* Si (Fd-3m) with Mn on 1.56% of the Si sites (7.7×10²⁰ cm⁻³), periodic array of neutral dopants, at the undoped r2SCAN lattice, site symmetry -43m, no spin-orbit coupling: HSE06 on r2SCAN geometries (remark: not checked against measurements; a negative gap means that bands overlap) calculated E_LUMO − E_HOMO of the doped cell over the sampled k-points -0.383 eV
* InAlP2 (space group P-4m2) in which Ge replaces 3.12% of the In atoms (3.4×10²⁰ cm⁻³), ordered alloy, periodic array of neutral dopants, at the undoped r2SCAN lattice, no spin-orbit coupling: LAK on r2SCAN geometries (remark: not checked against measurements; other states lie between the host-like edges) calculated E_LUMO − E_HOMO of the doped cell over the sampled k-points 0.063 eV